Simulation summary

compound, space group, system, theory, remark, result
monoclinic HfO2, P21/c, "Nb on Hf's site next to interstitial F, charge -2, spin 1, about C1 symmetry, nucleus: Hf with 7 O at 2.00 to 2.32 Å, 3.8 Å from the atom with the most spin", DD-PBE0 on HSE06 geometries, -, local spin population from Voronoi analysis 0.015 electrons
a single O adatom on bare GaAs(110), -, -, r²SCAN+rVV10, -, "shortest interatomic distance to Ga at the equilibrium adsorption site (lowest in energy) 1.80 Å; adatom height at the lowest-energy site, relative to the outermost atom of the clean surface 0.35 Å; Bader charge in the most favourable adsorption site -1.20 e; adatom local spin magnetic moment, magnitude, by Hirshfeld analysis at the energetically most favorable site 0.00 μB"
cubic GaP, -, "Ga on the P site, charge +1, spin 3/2, about Td symmetry, nucleus: P with 4 Ga at 2.35 to 2.36 Å, 7.72 Å from the atom with the most spin, mean of 12 alike", r²SCAN on HSE06 geometries, the ground state is unsure, local spin population from Voronoi analysis 0.017 electrons
Si(100)(2×1) with two F atoms per dimer (one on each Si), -, "etch step (*Si)2(*SiF)SiF + CF3(g) → (*Si)(*SiF)SiF(CF3) + *Si• (CF3• breaking the Si-Si back bond), 1.18 nm² surface cell", r²SCAN+rVV10, "its k-points omit Γ, so the gap may be too wide", "E_HOMO (slab, before reaction, vs. vacuum) -6.77 eV; slab LUMO energy vs. vacuum before the reaction step -5.34 eV"
H in place of one Rh atom 2.2 Å below the stepped Rh(211) surface, -, "H sits at the side of the vacancy, whose formation is included", r²SCAN+rVV10 on rescaled rev-vdW-DF2 geometries, the same calculation in rev-vdW-DF2 missed its lab check on pure metals; the slab may have a lower magnetic state, "substitution energy of H for Rh, H from gaseous ½ H2, Rh returned to solid Rh 0.84 eV; seg. energy (ref. like site at depth 4.5 Å, negative favors this site) -0.94 eV"
a Si dangling bond (backed by two Si and one O) with B in place of the Si near the interface of HfSiO4 on Si(001), -, "0.6 Å into the Si from interface 2, the lower (001) face of Si against HfSiO4", HSE06, one site in one model; shallow levels aren't counted, thermodynamically stable charge state across the entire band gap of Si 0.00 e
amorphous In-Ga oxide (In:Ga = 1:2), -, "In atom (bonded to 5 O; 3.05 Å from the defect) at interstitial H (charge +1; as a hydroxyl; nearest metals Ga at 2.3 Å, Ga at 2.4 Å, In at 2.5 Å, Ga at 3.0 Å and In at 3.0 Å)", r2SCAN, "not checked against measurements; a learned potential made the glass; without the cell's charged background, about 0.2 eV higher per unit of positive charge; with the core hole its sign may differ", "ΔE_B(In 1s, initial state) with respect to the pristine-film In average -0.14 eV; initial-state In 1s core-level binding energy shift relative to the same atom in the defect-free structure 0.13 eV"
solid Mn2(C8H6)(CO)6 (C8H6 has SMILES C1=CC2=CC=CC2=C1), -, "molecular solid, space group: P-1, formula units per primitive cell: 1", rev-vdW-DF2, this method missed its lab check on differences between like compounds; this functional's sublimation energies depend on the pseudopotentials, "ΔE_sub (static, no vibrations) 124.7 kJ/mol; latent heat of sublimation at 298 K 118.8 kJ/mol; static sublimation energy without molecular relaxation 130.2 kJ/mol; energy change upon gas-phase geometry optimization of a molecule extracted from the crystal -5.6 kJ/mol"
hydroxylated wurtzite ZnO(0001) with a bridging OH density of 5.6 × 10¹⁴ cm⁻², -, "surface Zn atom (bonded to 3 O, and to Cl of the adsorbate; 1.3 Å below the adsorbate-free surface's top heavy atom) beside reacted Si2Cl6 (split into Cl5Si2 (on O) and Cl (on Zn)), coverage = 0.92/nm2", r²SCAN+rVV10, the slab has an unscreened polarization field; other products may be lower, zinc–oxygen bond length 1.95 Å; interatomic distance of the Zn-Cl bond (substrate to adsorbate) 2.40 Å
hydrogen-assisted abstraction Ir(CH2CHCH2)(CO)3* + H* → Ir(CO)3* + CH3CHCH2* on Ir(211) precovered with 5.5 H per nm², -, surface cell area 1.82 nm², optB88-vdW//rev-vdW-DF2, "the same calculation in rev-vdW-DF2 missed its lab check on clean surfaces' barriers; an adsorbed state may be short-lived; it may split as it lands; only an estimate, as no saddle converged", activation energy relative to the separately adsorbed reactants 0.59 eV
the reaction SiCl3OCH(CH3)2* → SiCl2OCH(CH3)2* + Cl* on Si/Ti-terminated Ti5Si3(0001), -, -, RPBE//rev-vdW-DF2, not checked against measurements; the program warned about an electronic state, ΔE_r (each adsorbed species calculated separately) -2.13 eV
amorphous indium gallium zinc oxide with an atomic ratio of In:Ga:Zn = 4:1:1, -, "102 O atoms, defect-free, melt-quenched sample 5", r²SCAN with semicore states, such values missed their lab check; a learned potential made the glass, absolute oxygen-17 quadrupolar coupling C_Q averaged over all oxygen atoms 3.15 MHz; ¹⁷O QCC C_Q (mean magnitude over the 37 oxygen atoms coordinated to 3 metal centers) 4.57 MHz; ¹⁷O QCC C_Q (mean magnitude over the 61 oxygen atoms coordinated to 4 metal centers) 2.38 MHz; ¹⁷O QCC C_Q (mean magnitude over the 4 oxygen atoms coordinated to 5 metal centers) 1.67 MHz